alpha-quartz SiO2 in P3221, S on O's site, net spin 1 μB at charge +1 and 0 μB at charge 0
functional: HSE06
offset ΔQ of the potential energy curve minima for charge states +1 and 0: 1.78 amu^½ Å
maximum atomic displacement between charge states +1 and 0: 0.12 Å

4H-carborundum, Bi_{Si} center, 4H polytype, hexagonal (h) Si site, charge +1, no free-carrier scattering, 1e20 defects/cm³
functional: HSE06 (partly with r2SCAN force constants) + T-matrix and Boltzmann transport
remark: the same calculation in r2SCAN missed its lab check on dopants that give free carriers; the defect's scattering is probably a little low; from a small supercell, whose images affect the defect strongly
in-plane (⊥ c) lattice thermal conductivity at room temperature: 145 W m⁻¹ K⁻¹
lattice contribution to the thermal conductivity in the c direction at room temperature: 127 W m⁻¹ K⁻¹

O vacancy in a stack of monoclinic HfO2(001) sandwiched between TaC(001) electrodes, 9.0 Å from the electrode's outer plane at interface 1, in the monoclinic HfO2, at a site bonded to 3 Hf, 7.5×10¹³ per cm²
functional: r²SCAN
remark: one site in one model
formal charge state of the defect at the electrode's EF: 0.00 e
number of electrons transferred from the defect to the electrode (Bader): -0.01
closest Hf-Hf approach across the vacancy: 3.32 Å

pair of neutral Zn and I atoms in vacuum, lowest electronic state found, relative to the separate atoms
functional: scalar-relativistic PBE0
remark: not checked against measurements
two-body interaction energy at 2.2 Å separation: -0.964 eV
two-body interaction energy at 2.4 Å separation: -1.422 eV

gas-phase electron-impact dissociative ionization e + FeH(CO)4 → Fe(CO)4⁺ + H + 2e
functional: ωB97M-V//ωB97X-D3(BJ)
remark: not checked against measurements; a ground state's spin is unsure
thermodynamic threshold energy at 0 K: 9.53 eV

amorphous WO3 with 4.1 OH/nm² (model of the native oxide on W), reaction Hf(MeCp)2Me2 → Hf(MeCp)2Me* + Me* (Hf(MeCp)2Me2 = dimethylbis(methylcyclopentadienyl)hafnium), 1.46 nm² cell, gas at 10 Pa
functional: transition-state theory on optB88-vdW//r2SCAN+rVV10
remark: r2SCAN+rVV10 missed its lab check on sticking probabilities; one patch of a glass that a learned potential made; with estimated vibrations
common logarithm of the forward reaction rate coefficient (per second, from the adsorbed state) at 250 °C: 4.8

wurtzite aluminium nitride, B_{Al} center, charge +1, spin 1/2, about Cs symmetry
functional: PBEsol on HSE06 geometries
combined contribution of all aluminum atoms to the net spin magnetisation: 0.02 electrons
combined contribution of all boron atoms to the net spin magnetisation: 0.00 electrons
combined contribution of all nitrogen atoms to the net spin magnetisation: 0.97 electrons

clean (110) surface of molybdenum, surface Mo atom (bonded to 10 Mo, and to C of the adsorbate; 0.1 Å above the adsorbate-free surface's top heavy atom; one of 2 alike) beside intact adsorbed 3-hexyne, coverage 0.89 per nm²
functional: PBEsol ΔSCF on r2SCAN+rVV10 geometries
remark: its lab check passed, but had no case like this
Mo 3d5/2 core-level binding energy relative to EF (calibrated against one experimental peak): 227.84 eV
Mo 3d5/2 relative binding energy (substrate line set to zero): -0.06 eV

nonpolar orthorhombic Pbcn Hf0.5Zr0.5O2 co-doped with 6.25% Sc on the cation sublattice and 3.12% F on the anion sublattice, stress-free, one quasi-random Hf15Zr15Sc2O62F2 cell
functional: HSE06 on r2SCAN+rVV10 geometries
remark: not checked against measurements
calculated Eg (counting any defect levels): 6.23 eV

interstitial N in a stack of amorphous SiO2 between W(110) electrodes with 1.8 more O per nm², 1.3 Å from the electrode's outer plane at interface 1, 8.8×10¹³ per cm²
functional: HSE06
remark: one site in one model
number of electrons transferred from the defect to the electrode (Bader): -0.53
qB(N), the net Bader charge: -1.76 e

H adatom on Ru(0001) precovered with 10.1 H atoms per nm², 1.59 nm² cell
functional: r2SCAN+rVV10//rev-vdW-DF2
remark: the same calculation in rev-vdW-DF2 missed its lab check on clean surfaces; the search may have missed a lower arrangement of the layer
E_form (ref. H2(g)): -0.64 eV

zinc blende Al0.67Sc0.33N with Be on 12.5% of the cation sites and compensating vacancies on 4.17% of the N sites, stress-free, one quasi-random Al26Sc16Be6N46 cell
functional: r2SCAN+rVV10
CN_eff(Al): 3.9
average first-shell bond length of Al: 1.899 Å
CN_eff(Sc): 3.9
average first-shell bond length of Sc: 2.074 Å
CN_eff(Be): 3.1
average first-shell bond length of Be: 1.729 Å